First-principles data

## the second transition state in the aqueous cleavage of the Si-C bond of Si(OH)3-C2H5 (a cluster model of a low-k film, as made or after a plasma) by HF, 3 further explicit waters, etchant at 1 mol/L, associative path; at this point: Si-C breaks and H transfer
B3LYP-D4/C-PCM results
length of the Si–C bond to the leaving group: 2.140 Å
magnitude of the unstable-mode frequency: 1332 cm⁻¹

## gaseous Si(nPr)F2⁺, singlet, cation of: difluoro(propyl)silicon
ωB97X-D3(BJ) results
Si–C distance (center to ligand): 1.813 Å
Si–F distance (center to ligand): 1.552 Å
smallest angle subtended at silicon by its carbon and fluorine neighbours: 122 deg
largest carbon–silicon–fluorine bond angle: 124 deg
F–Si–F interatomic angle: 113 deg

## the first transition state in the aqueous cleavage of the Si-C bond of Si(OH)3-C2H5 (a cluster model of a low-k film, as made or after a plasma) by HF, 3 further explicit waters, etchant at 1 mol/L, associative path; at this point: Si-F forms and H transfer
B3LYP-D4/C-PCM results
length of the Si–C bond to the leaving group: 1.865 Å
magnitude of the unstable-mode frequency: 225 cm⁻¹
Si-F distance (forming bond): 2.208 Å
bond angle between the attacking and departing groups: 82 deg

## gas-phase reaction Si(CH3)4 + HCOOH → Si(CH3)3(OCHO) + CH4
ωB97X-D3(BJ) results
Si–C interatomic distance for the bond that reacts in the first reactant: 1.88 Å
Mayer bond order in reactant 1 of the Si–C bond involved in the reaction: 1.12
q_Hirshfeld(Si) in the first reactant: 0.39 e
second reactant's reacting H–O bond length: 0.97 Å
Mayer bond order of the second reactant's reacting hydrogen–oxygen bond: 0.95

## gaseous SiMe2(SiH3)⁺, singlet, cation of: dimethyl(silyl)silicon
ωB97X-D3(BJ) results
Si–C distance (center to ligand): 1.827 Å
Si–Si interatomic distance: 2.346 Å
C-Si-C angle (at the central atom): 117 degrees
smallest C-Si-Si angle (at the central atom): 121 degrees
largest C-Si-Si angle (at the central atom): 123 degrees

## transition state of the gas-phase reaction Hf(CH3)2Cp2 + cyclo[OSiH2OSiH2] → Hf(OSiH2OSiH2(cyclo[CHCHCHCHCH]))(CH3)2Cp, singlet path; second reactant: a molecular model of a siloxane ring of two Si; surface modeled: silica
ωB97X-D3(BJ) results
Si-C distance (forming bond): 2.08 Å
MBO(Si···C) for the bond being formed: 0.66

## intermediate of the gas-phase reaction Ru(C2H5)Cp(CO)2 + cyclo[CH2SiH2CH2SiH2] → Ru(CH2SiH2CH2SiH2CH2CH3)Cp(CO)2, singlet, whose only reacting bonds are the old Ru-C and the new Ru-C; second reactant: a molecular model of a carbosilane ring of two Si; surface modeled: a low-k organosilicate
ωB97X-D3(BJ) results
separation of the silicon and carbon atoms between which the reaction forms a bond: 2.47 Å
bond order (Mayer) of the Si–C bond formed on going from reactants to products: 0.31

## third intermediate in the aqueous cleavage of the Si-C bond of Si(CH2SiH3)2(OH)-CH2SiH3 (a cluster model of SiC or SiCO) by acid hydrolysis with H3O⁺, 3 further explicit waters, etchant at 1 mol/L, dissociative path; at this point: with the bond broken and nothing in its place
B3LYP-D4/C-PCM results
length of the Si–C bond to the leaving group: 3.819 Å

## gaseous Si(tBu)Cl2⁺, singlet, cation of: (tert-butyl)dichlorosilicon
ωB97X-D3(BJ) results
Si–C distance (center to ligand): 1.847 Å
Si–Cl distance (center to ligand): 1.964 Å
θ_C-Si-Cl: 122 deg
Cl–Si–Cl interatomic angle: 115 deg

## gas-phase ligand exchange SiH3N(CH3)2 + Zn(C2H5)2 → SiH3CH2CH3 + Zn(N(CH3)2)(C2H5)
ωB97X-D3(BJ) results
Si-C distance (new bond, first product): 1.87 Å
Mayer bond order of the new Si-C bond in the first product: 1.06
partial atomic charge (Hirshfeld) on Si in product 1: 0.30 e
newly formed Zn–N bond distance in product 2: 1.82 Å
MBO(Zn–N) for the new bond in the second product: 0.98
Zn Hirshfeld charge (product 2): 0.50 e

## gaseous Si(nPr)Cl2⁺, singlet, cation of: dichloro(propyl)silicon
ωB97X-D3(BJ) results
Si–C distance (center to ligand): 1.830 Å
Si–Cl distance (center to ligand): 1.963 Å
smallest angle subtended at silicon by its carbon and chlorine neighbours: 121 deg
largest carbon–silicon–chlorine bond angle: 123 deg
Cl–Si–Cl interatomic angle: 116 deg

## gaseous CH2SiH3, name: silylmethyl radical
ωB97X-D3(BJ) results
d(Si–C): 1.844 Å
C–H bond length: 1.086 Å
length of the shortest Si-H bond: 1.484 Å
maximum Si–H bond length: 1.489 Å